Calculated properties

At the r²SCAN level, Ca3Y2Mg4 in #164 shows a mean atoms-in-molecules (AIM) basin volume for Ca of 18.0 Å³, a mean atoms-in-molecules (AIM) basin volume for Y of 32.5 Å³ and a mean atoms-in-molecules (AIM) basin volume for Mg of 39.3 Å³.

According to r²SCAN+rVV10, YbSnI4 in #10 has a hole effective density of states (Nv) at 300 K of 5.1e+21 cm^-3 and an energy separation between the two highest valence bands of 0.00 eV.

At the r²SCAN+rVV10 level, ordered RbBr0.8Cl0.2 in #139 shows an average QTAIM charge of Rb of 0.84 e, an average QTAIM charge of Br of -0.83 e and an average QTAIM charge of Cl of -0.86 e.

According to r²SCAN+U+rVV10, NaIn3Cr2Cl9 in #12 has a saturation magnetization of 0.22 T.

According to r²SCAN, BaAgBe2Cl8 in #148 has a volume of 22.6 Å^3/atom.

At the r²SCAN level, SrGa4Al3 in #123 shows a perceptual lightness L* of 86, a redness (a*) of 1, a yellowness (b*) of 1 and a C* (CIELAB color) of 1.

At the r²SCAN level, Ta3Mo2B6 in #65 shows a volume of 10.3 Å^3/atom.

According to r²SCAN, Ag2TaV2Se6 in #12 has a selenium 4p band centre (filled states only, valence band top at zero) of -3.39 eV.